Calculated properties

O vacancy with added N near the amorphous Al₂O₃/amorphous InGaZnO₄ interface (0.4 Å into the amorphous Al2O3 from interface 2) was studied in r2SCAN (remark: one site in one model; includes a wider rearrangement of the stack; an unsure charge correction; a lower structure may be missing; not checked against measurements), where its binding energy of N relative to a free N atom (positive if bound), charge state +2 before and after binding equals 2.25 eV, its binding energy of N relative to a free N atom (positive if bound), Fermi level at the VBM of amorphous InGaZnO₄ equals 4.04 eV, its nitrogen binding energy (positive when bound, relative to the free atom) for a midgap Fermi level in amorphous InGaZnO₄ equals 2.53 eV and its dissociation energy for release of a free N atom, E_F = E_CBM of a-InGaZnO₄ equals 3.74 eV.

defect complex of an oxygen vacancy and an added nitrogen atom near the a-SiO₂/a-InGaZnO₄ heterointerface (model 2) (1.2 Å into the amorphous InGaZnO4 from interface 1) was studied in HSE06 (remark: one site in one model; the defect moves or rebonds away from this site; a nearby site is lower; a lower structure may be missing; an unsure charge correction; not checked against measurements), where its binding energy of N relative to a free N atom (positive if bound), Fermi level at the VBM of amorphous InGaZnO₄ equals 2.69 eV.

O vacancy with added N near the amorphous HfO₂/amorphous InGaZn₄O₇ interface (0.2 Å into the amorphous HfO2 from interface 1) was studied in HSE06 (remark: one site in one model; includes a wider rearrangement of the stack; not checked against measurements), where its binding energy of N relative to a free N atom (positive if bound), charge state +1 before and after binding equals 3.76 eV.

an O vacancy with added N near the interface of amorphous HfO2 on amorphous In3GaZn2O8 (0.0 Å into the amorphous HfO2 from interface 2) was studied in HSE06 (remark: one site in one model; includes a wider rearrangement of the stack; a lower structure may be missing; not checked against measurements), where its binding energy of N relative to a free N atom (positive if bound), charge state +2 before and after binding equals 2.32 eV, its binding energy of N relative to a free N atom (positive if bound), Fermi level at the VBM of amorphous In₃GaZn₂O₈ equals 4.88 eV, its nitrogen binding energy (positive when bound, relative to the free atom) for a midgap Fermi level in amorphous In₃GaZn₂O₈ equals 2.62 eV and its dissociation energy for release of a free N atom, E_F = E_CBM of a-In₃GaZn₂O₈ equals 2.90 eV.

O vacancy with added N near the amorphous Al₂O₃/amorphous In₃GaZn₂O₈ interface (2.6 Å into the amorphous In3GaZn2O8 from interface 1) was studied in r2SCAN (remark: one site in one model; the defect moves or rebonds away from this site; a lower structure may be missing; includes a wider rearrangement of the stack; not checked against measurements), where its binding energy of N relative to a free N atom (positive if bound), charge state +2 before and after binding equals 2.55 eV, its binding energy of N relative to a free N atom (positive if bound), Fermi level at the VBM of amorphous In₃GaZn₂O₈ equals 2.96 eV, its nitrogen binding energy (positive when bound, relative to the free atom) for a midgap Fermi level in amorphous In₃GaZn₂O₈ equals 2.56 eV and its dissociation energy for release of a free N atom, E_F = E_CBM of a-In₃GaZn₂O₈ equals 4.14 eV.

O vacancy with added N near the amorphous Al₂O₃/amorphous InGaZn₄O₇ interface (2.2 Å into the amorphous InGaZn4O7 from interface 1) was studied in HISS (remark: one site in one model; a lower structure may be missing; includes a wider rearrangement of the stack; not checked against measurements), where its binding energy of N relative to a free N atom (positive if bound), charge state +2 before and after binding equals 2.89 eV and its nitrogen binding energy (positive when bound, relative to the free atom) for a midgap Fermi level in amorphous InGaZn₄O₇ equals 2.89 eV.

Within HSE06, O vacancy with added N near the amorphous HfO₂/amorphous InGa₃Zn₂O₈ interface (2.5 Å into the amorphous InGa3Zn2O8 from interface 1) (remark: one site in one model; includes a wider rearrangement of the stack; a lower structure may be missing; not checked against measurements) is found to have a binding energy of N relative to a free N atom (positive if bound), charge state +2 before and after binding of 2.53 eV.